Task: estimate the DFT-r2SCAN result for interstitial hydrogen (H_i) diffusion in Si2Ti in Cmcm, No. 63 (at the highest saddle for diffusion within the (010) plane, H next to 1 Ti and 3 Si) (remark: rough, from a coarse k-mesh).
Answer: relaxation volume ΔV_rel 3.2 Å3

Task: estimate the DD-r2SCAN result for the point defect Ca_i in Si (in its lowest form at each charge).
Answer: defect relaxation volume in charge state +1 at EF = E_VBM 21.6 Å3, relaxation volume at charge +1, Fermi level at the bottom of the conduction band 18.9 Å3, dE_f/dε_∥ ((001) biaxial strain, tension positive, charge state +1, EF = E_VBM) -169 meV/%, strain sensitivity of the defect formation energy under [110] uniaxial tensile stress, signed minimum over orientations (q = +1, Fermi level at VBM) -81 meV/% and strain coefficient of the formation energy (tension positive) for uniaxial loading along [110] with free lateral relaxation, most positive over orientations, charge +1, Fermi level at EV -78 meV/%

Q: What does DFT-r2SCAN give for the point defect Ni_i in GaN (in the lowest form on its migration path) (remark: a rival form or path lies close; not checked against measurements)?
A: The defect relaxation volume in charge state +2 at EF = E_VBM is 10.5 Å3 and the relaxation volume at charge +2, Fermi level at the bottom of the conduction band is 21.9 Å3.

Q: What does DFT-r2SCAN give for the point defect In_i in anatase O2Ti (in the lowest form on its migration path) (remark: not checked against measurements)?
A: The defect relaxation volume in charge state +3 at EF = E_VBM is 25.1 Å3 and the relaxation volume at charge +3, Fermi level at the bottom of the conduction band is 23.5 Å3.